{"formula": "pre-reaction complex of the gas-phase ligand exchange MoF₆ + AlH(CH₃)₂ → MoHF₅ + Al(CH₃)₂F", "case": "multiplicity: singlet", "xc": "ωB97X-D3(BJ)", "r_Mo–F (bond cleaved in the reaction) [angstrom]": 1.86, "molybdenum-fluorine bond order from Mayer analysis for the bond that the reaction breaks": 0.74, "r_Al–H (bond cleaved in the reaction) [angstrom]": 1.59, "aluminum-hydrogen bond order from Mayer analysis for the bond that the reaction breaks": 0.95, "d(Mo–H) for the bond formed by the reaction [angstrom]": 4.71, "bond order (Mayer) of the Mo–H bond formed on going from reactants to products": 0.00}
{"formula": "the transition state of the gas-phase reaction MoF6 + Si(NH2)4 → Mo(NH2)F5 + SiF(NH2)3", "case": "singlet path; second reactant: a molecular model of an amino group; surface modeled: silicon nitride", "xc": "ωB97X-D3(BJ)", "distance between the Mo and F atoms of the bond being broken [angstrom]": 2.02, "Mo-F Mayer bond order (breaking bond)": 0.58, "distance between the Si and N atoms of the bond being broken [angstrom]": 1.94, "Si-N Mayer bond order (breaking bond)": 0.72, "distance between the Mo and N atoms of the bond being made [angstrom]": 2.14, "Mayer bond order of the forming Mo-N bond": 0.79}
{"formula": "protolytic elimination of HF from MoO₂F₂ + N₂H₄ to form MoO₂(NH₂NH)F in the gas phase", "xc": "ωB97X-D3(BJ)", "reacting Mo-F bond length in reactant 1 [angstrom]": 1.84, "Mayer bond index for the Mo-F bond that reacts in the first reactant": 0.82, "Hirshfeld partial charge on the Mo atom of the first reactant [e]": 1.10, "second reactant's reacting H–N bond length [angstrom]": 1.02, "H-N Mayer BO (reacting bond, reactant 2)": 0.99}
{"formula": "TS of the protolysis MoOF₄(g) + N₂H₄(g) → MoO(NH₂NH)F₃(g) + HF(g)", "case": "singlet-state reaction", "xc": "ωB97X-D3(BJ)", "distance between the Mo and F atoms of the bond being broken [angstrom]": 2.27, "Mo-F Mayer bond order (breaking bond)": 0.35, "distance between the H and N atoms of the bond being broken [angstrom]": 1.26, "H-N Mayer bond order (breaking bond)": 0.45, "distance between the Mo and N atoms of the bond being made [angstrom]": 2.11, "Mayer bond order of the forming Mo-N bond": 1.24}
{"formula": "activated complex in the gas-phase reaction between MoF₆ and cyclic CH₂SiH₂CH₂SiH₂ yielding Mo(CH₂SiH₂CH₂SiH₂F)F₅", "case": "singlet path; second reactant: a molecular model of a carbosilane ring of two Si; surface modeled: a low-k organosilicate", "xc": "ωB97X-D3(BJ)", "distance between the Mo and F atoms of the bond being broken [angstrom]": 2.00, "Mo-F Mayer bond order (breaking bond)": 0.59, "distance between the Si and C atoms of the bond being broken [angstrom]": 2.06, "Si-C Mayer bond order (breaking bond)": 0.64, "distance between the Mo and C atoms of the bond being made [angstrom]": 2.36, "Mayer bond order of the forming Mo-C bond": 0.70}
{"formula": "vapor-phase ligand metathesis of MoOF₄ with AlCl₃ giving MoOClF₃ and AlCl₂F", "xc": "ωB97X-D3(BJ)", "reacting Mo-F bond length in reactant 1 [angstrom]": 1.84, "Mayer bond index for the Mo-F bond that reacts in the first reactant": 0.90, "Hirshfeld partial charge on the Mo atom of the first reactant [e]": 1.13, "second reactant's reacting Al–Cl bond length [angstrom]": 2.07, "Al-Cl Mayer BO (reacting bond, reactant 2)": 1.27, "Al Hirshfeld charge (reactant 2) [e]": 0.54}
{"formula": "reaction MoF₆(g) + SiH₃N(CH₃)₂(g) → Mo(N(CH₃)₂)F₅(g) + SiH₃F(g) (ligand exchange)", "xc": "ωB97X-D3(BJ)", "reacting Mo-F bond length in reactant 1 [angstrom]": 1.82, "Mayer bond index for the Mo-F bond that reacts in the first reactant": 0.97, "Hirshfeld partial charge on the Mo atom of the first reactant [e]": 1.15, "second reactant's reacting Si–N bond length [angstrom]": 1.72, "Si-N Mayer BO (reacting bond, reactant 2)": 1.11, "Si Hirshfeld charge (reactant 2) [e]": 0.34}
{"formula": "vapor-phase ligand metathesis of MoF₅ with Al(CH₃)₂Cl giving MoClF₄ and Al(CH₃)₂F", "xc": "ωB97X-D3(BJ)", "reacting Mo-F bond length in reactant 1 [angstrom]": 1.81, "Mayer bond index for the Mo-F bond that reacts in the first reactant": 0.96, "Hirshfeld partial charge on the Mo atom of the first reactant [e]": 1.08, "second reactant's reacting Al–Cl bond length [angstrom]": 2.11, "Al-Cl Mayer BO (reacting bond, reactant 2)": 1.14, "Al Hirshfeld charge (reactant 2) [e]": 0.58}
{"formula": "gas-phase encounter complex of MoOF₄ and Si(OCH₃)(OSiH₃)₃ leading to MoO(CH₃O)F₃ and SiF(OSiH₃)₃", "case": "singlet; second reactant: a molecular model of a methoxy group; surface modeled: silica", "xc": "ωB97X-D3(BJ)", "r_Mo–F (bond cleaved in the reaction) [angstrom]": 1.86, "molybdenum-fluorine bond order from Mayer analysis for the bond that the reaction breaks": 0.86, "r_Si–O (bond cleaved in the reaction) [angstrom]": 1.67, "silicon-oxygen bond order from Mayer analysis for the bond that the reaction breaks": 0.95, "d(Mo–O) for the bond formed by the reaction [angstrom]": 2.39, "bond order (Mayer) of the Mo–O bond formed on going from reactants to products": 0.22}
{"formula": "post-reactive complex in the gas-phase abstraction reaction of MoOF₄ with SiCl₃ to give MoOF₃ and SiCl₃F", "case": "multiplicity: doublet", "xc": "ωB97X-D3(BJ)", "r_Mo–F (bond cleaved in the reaction) [angstrom]": 2.32, "molybdenum-fluorine bond order from Mayer analysis for the bond that the reaction breaks": 0.15, "d(Si–F) for the bond formed by the reaction [angstrom]": 1.63, "bond order (Mayer) of the Si–F bond formed on going from reactants to products": 0.93}
{"formula": "the gas-phase reaction MoH2Cp2 + SiF(OSiH3)3 → MoHCp2F + SiH(OSiH3)3", "case": "second reactant: a molecular model of a fluoride; surface modeled: silica", "xc": "ωB97X-D3(BJ)", "distance between the newly bonded Mo and F atoms in the first product [angstrom]": 2.01, "BO_Mayer(Mo–F) of the new bond in product 1": 0.69, "Hirshfeld stockholder charge on the first product's molybdenum atom [e]": 0.48, "interatomic distance R(Si-H) of the newly created bond in the second product [angstrom]": 1.47, "BO_Mayer(Si–H) of the new bond in product 2": 0.97, "Hirshfeld charge q(Si) at the reaction site of product 2 [e]": 0.56}
{"formula": "vapor-phase ligand metathesis of MoF₆ with BCl₃ giving MoClF₅ and BCl₂F", "xc": "ωB97X-D3(BJ)", "reacting Mo-F bond length in reactant 1 [angstrom]": 1.82, "Mayer bond index for the Mo-F bond that reacts in the first reactant": 0.97, "Hirshfeld partial charge on the Mo atom of the first reactant [e]": 1.15, "second reactant's reacting B–Cl bond length [angstrom]": 1.74, "B-Cl Mayer BO (reacting bond, reactant 2)": 1.33, "B Hirshfeld charge (reactant 2) [e]": 0.16}
{"formula": "bimolecular gas-phase abstraction step SiH₃ + MoF₆ → SiH₃F + MoF₅", "xc": "ωB97X-D3(BJ)", "reacting Mo-F bond length in reactant 1 [angstrom]": 1.82, "Mayer bond index for the Mo-F bond that reacts in the first reactant": 0.97, "Hirshfeld partial charge on the Mo atom of the first reactant [e]": 1.15}
{"formula": "insertion MoO₂F₂(g) + SiH₂(g) → MoO₂(SiH₂F)F(g)", "xc": "ωB97X-D3(BJ)", "reacting Mo-F bond length in reactant 1 [angstrom]": 1.84, "Mayer bond index for the Mo-F bond that reacts in the first reactant": 0.82, "Hirshfeld partial charge on the Mo atom of the first reactant [e]": 1.10}
{"formula": "product complex (PC) for the ligand exchange MoOF₄(g) + SiH₂Cl₂(g) → MoOClF₃(g) + SiH₂ClF(g)", "case": "multiplicity: singlet", "xc": "ωB97X-D3(BJ)", "r_Mo–F (bond cleaved in the reaction) [angstrom]": 2.52, "molybdenum-fluorine bond order from Mayer analysis for the bond that the reaction breaks": 0.15, "r_Si–Cl (bond cleaved in the reaction) [angstrom]": 3.97, "silicon-chlorine bond order from Mayer analysis for the bond that the reaction breaks": 0.00, "d(Mo–Cl) for the bond formed by the reaction [angstrom]": 2.27, "bond order (Mayer) of the Mo–Cl bond formed on going from reactants to products": 1.10}
{"formula": "gas-phase TS connecting the reactants MoF₆ and Si(NH₂)(OSiH₃)₃ with the products Mo(NH₂)F₅ and SiF(OSiH₃)₃", "case": "singlet path; second reactant: a molecular model of an amino group on oxide; surface modeled: silicon oxynitride", "xc": "ωB97X-D3(BJ)", "distance between the Mo and F atoms of the bond being broken [angstrom]": 2.09, "Mo-F Mayer bond order (breaking bond)": 0.46, "distance between the Si and N atoms of the bond being broken [angstrom]": 1.89, "Si-N Mayer bond order (breaking bond)": 0.82, "distance between the Mo and N atoms of the bond being made [angstrom]": 2.13, "Mayer bond order of the forming Mo-N bond": 0.80}
{"formula": "gas-phase encounter complex of MoOF₄ and Si(OSiH₃)₃ leading to MoOF₃ and SiF(OSiH₃)₃", "case": "doublet; second reactant: a molecular model of an E′ centre, which is a threefold Si with an unpaired electron; surface modeled: silica", "xc": "ωB97X-D3(BJ)", "r_Mo–F (bond cleaved in the reaction) [angstrom]": 1.85, "molybdenum-fluorine bond order from Mayer analysis for the bond that the reaction breaks": 0.88, "d(Si–F) for the bond formed by the reaction [angstrom]": 2.94, "bond order (Mayer) of the Si–F bond formed on going from reactants to products": 0.02}
{"formula": "first-order saddle point on the gas-phase ligand-exchange pathway from MoF₆ + BH₃ to MoHF₅ + BH₂F", "case": "singlet-state reaction", "xc": "ωB97X-D3(BJ)", "distance between the Mo and F atoms of the bond being broken [angstrom]": 1.89, "Mo-F Mayer bond order (breaking bond)": 0.69, "distance between the B and H atoms of the bond being broken [angstrom]": 1.21, "B-H Mayer bond order (breaking bond)": 0.87, "distance between the Mo and H atoms of the bond being made [angstrom]": 2.70, "Mayer bond order of the forming Mo-H bond": 0.12}
{"formula": "gaseous MoF2Cl3", "case": "name: trichlorodifluoromolybdenum", "xc": "ωB97X-D3(BJ)", "centre-to-ligand Mo–F distance [angstrom]": 1.800, "shortest center-to-ligand Mo-Cl distance [angstrom]": 2.207, "longest Mo–Cl distance from the central atom to a ligand [angstrom]": 2.283, "smallest chlorine–molybdenum–chlorine angle [deg]": 92, "max. bond angle Cl-Mo-Cl [deg]": 176, "narrowest Cl–Mo–F angle [deg]": 89}
{"formula": "the product complex of the gas-phase protolysis MoF5 + HCl → MoClF4 + HF", "case": "doublet", "xc": "ωB97X-D3(BJ)", "r_Mo–F (bond cleaved in the reaction) [angstrom]": 2.35, "molybdenum-fluorine bond order from Mayer analysis for the bond that the reaction breaks": 0.24, "r_H–Cl (bond cleaved in the reaction) [angstrom]": 2.54, "hydrogen-chlorine bond order from Mayer analysis for the bond that the reaction breaks": 0.04, "d(Mo–Cl) for the bond formed by the reaction [angstrom]": 2.32, "bond order (Mayer) of the Mo–Cl bond formed on going from reactants to products": 1.02}
{"formula": "gas-phase reaction MoOF4 + Si(NH2)4 → MoO(NH2)F3 + SiF(NH2)3", "case": "second reactant: a molecular model of an amino group; surface modeled: silicon nitride", "xc": "ωB97X-D3(BJ)", "reacting Mo-F bond length in reactant 1 [angstrom]": 1.84, "Mayer bond index for the Mo-F bond that reacts in the first reactant": 0.90, "Hirshfeld partial charge on the Mo atom of the first reactant [e]": 1.13, "second reactant's reacting Si–N bond length [angstrom]": 1.72, "Si-N Mayer BO (reacting bond, reactant 2)": 1.18, "Si Hirshfeld charge (reactant 2) [e]": 0.46}
{"formula": "pre-reactive complex in the gas-phase reaction of MoOF₄ with Si(OH)(OSiH₃)₃ to form MoO(OSi(OSiH₃)₃)F₃ and HF", "case": "singlet; second reactant: a molecular model of a lone silanol; surface modeled: silica", "xc": "ωB97X-D3(BJ)", "r_Mo–F (bond cleaved in the reaction) [angstrom]": 1.85, "molybdenum-fluorine bond order from Mayer analysis for the bond that the reaction breaks": 0.90, "r_H–O (bond cleaved in the reaction) [angstrom]": 0.96, "hydrogen-oxygen bond order from Mayer analysis for the bond that the reaction breaks": 0.90, "d(Mo–O) for the bond formed by the reaction [angstrom]": 2.36, "bond order (Mayer) of the Mo–O bond formed on going from reactants to products": 0.24}
{"formula": "post-reactive complex for MoOF₄ + HOSiH₂OSiH₂OH → MoO(OSiH₂OSiH₂OH)F₃ + HF (gas phase)", "case": "singlet; second reactant: a molecular model of a pair of neighbouring silanols; surface modeled: silica", "xc": "ωB97X-D3(BJ)", "r_Mo–F (bond cleaved in the reaction) [angstrom]": 2.45, "molybdenum-fluorine bond order from Mayer analysis for the bond that the reaction breaks": 0.24, "r_H–O (bond cleaved in the reaction) [angstrom]": 3.07, "hydrogen-oxygen bond order from Mayer analysis for the bond that the reaction breaks": 0.00, "d(Mo–O) for the bond formed by the reaction [angstrom]": 1.85, "bond order (Mayer) of the Mo–O bond formed on going from reactants to products": 0.95}
{"formula": "gas-phase encounter complex of MoOF₄ and Si(NH₂)₄ leading to MoO(NH₂)F₃ and SiF(NH₂)₃", "case": "singlet; second reactant: a molecular model of an amino group; surface modeled: silicon nitride", "xc": "ωB97X-D3(BJ)", "r_Mo–F (bond cleaved in the reaction) [angstrom]": 1.86, "molybdenum-fluorine bond order from Mayer analysis for the bond that the reaction breaks": 0.86, "r_Si–N (bond cleaved in the reaction) [angstrom]": 1.79, "silicon-nitrogen bond order from Mayer analysis for the bond that the reaction breaks": 0.93, "d(Mo–N) for the bond formed by the reaction [angstrom]": 2.40, "bond order (Mayer) of the Mo–N bond formed on going from reactants to products": 0.42}